According to r²SCAN+rVV10, polar orthorhombic (Pca21) ZrO2 with Sc on 12.5% of the cation sites and compensating vacancies on 3.12% of the O sites ((001) film at 0% biaxial strain, one quasi-random Zr28Sc4O62 cell, lowest unconstrained path found for polarization reversal in 32 formula units) (remark: not checked against measurements) has a polarisation switching barrier of 10.3 meV per formula unit.